{"compound": "Ag2CdSiTe4", "space_group": "#121", "system": "temperature: 300", "method": "Boltzmann equation in the hybrid HSE06", "orientationally averaged κ_ph at T = 300 K from the BTE with HSE06 force constants [W m-1 K-1]": 1.26, "κ_L along the lowest-κ direction at 300 K (HSE06, BTE) [W m-1 K-1]": 1.12, "HSE06 Boltzmann-transport lattice thermal conductivity anisotropy (highest/lowest direction) at 300 K": 1.18, "HSE06 mean relative line width of the phonon modes at 300 K from the Peierls-Boltzmann equation [%]": 4.30, "relative coherence contribution to the lattice thermal conductivity at 300 K (BTE, HSE06) [%]": 7.37}
{"compound": "Co2TiGa", "space_group": "#225", "method": "DFT (r2SCAN)", "B_0 [GPa]": 176}
{"compound": "HgGa4As4Se", "space_group": "Imm2", "method": "r2SCAN+rVV10", "ΔE_f [eV per atom]": -0.40}
{"compound": "Cu3MgFe2O8", "space_group": "#12", "system": "temperature: 300, grain: 20, mass of: Mg, mass: 300.0", "method": "Boltzmann equation in r2SCAN+U, with Mg's mass set to 300", "remark": "without scattering by electrons or spins", "lattice thermal conductivity along the b axis at 300 K (BTE, r2SCAN+U) with the atomic mass of one element modified [W m-1 K-1]": 12.45, "lattice thermal conductivity along the c axis at 300 K (BTE, r2SCAN+U, one element's mass altered) [W m-1 K-1]": 11.45, "orientation-averaged lattice thermal conductivity κ_lat with boundary scattering in 20 nm grains and a modified mass for one element (r²SCAN+U, BTE, T = 300 K) [W m-1 K-1]": 3.89}